DFT results

Q: What does PBEsol ΔSCF on r2SCAN+rVV10 geometries give for a C atom (in C2H7HfO2; bonded to 3 H and O; one of 2 alike) of the adsorbed product of the step O-Hf(OMe)3* → O-HfH(OMe)2* + H2C=O (earlier: Hf(OMe)4 monomer binds at O-H and loses OMe as MeOH) on α-cristobalite SiO₂(101) slab with single (Q3) silanols at a coverage of 4.9 nm⁻² (coverage 0.61 per nm²) (remark: its lab check passed, but had no case like this; the product may have lower forms)?
A: The BE(C 1s) relative to E_vac of the surface prior to adsorption (single-line experimental calibration) is 291.74 eV.

Q: What does r2SCAN give for an O atom (bonded to 1 In and 2 Ga; 3.40 Å from the defect) at interstitial H (charge +1; as a hydroxyl; nearest metals Ga at 2.3 Å, Ga at 2.5 Å, Zn at 2.6 Å, In at 2.7 Å and Zn at 3.2 Å) in a-InGaZnO (In:Ga:Zn = 2:2:1) (remark: not checked against measurements; a learned potential made the glass; without the cell's charged background, about 0.2 eV higher per unit of positive charge; with the core hole its sign may differ)?
A: The initial-state O 1s core-level shift (CLS) from the mean O binding energy in the defect-free film is -0.15 eV and the initial-state chemical shift of the O 1s XPS binding energy from the same atom's defect-free value is 0.06 eV.